With DFT-r2SCAN, we obtain for trigonal F<sub>6</sub>Rb<sub>2</sub>Tc (space group P-3m1) a shear modulus μ of 15.4 GPa, an E-modulus of 39.3 GPa, a negative ratio of transverse to axial strain of 0.28, a crystallographic density D<sub>x</sub> of 4.31 g/cm³, a bulk modulus of 29.4 GPa and a universal elastic anisotropy index of 0.20.

With DFT-r2SCAN, we obtain for VIr2Zn (space group P4/mmm) a shear modulus μ of 107 GPa, an E-modulus of 280 GPa, a negative ratio of transverse to axial strain of 0.31, a crystallographic density D<sub>x</sub> of 15.2 g/cm³, a bulk modulus of 246 GPa and a universal elastic anisotropy index of 1.1.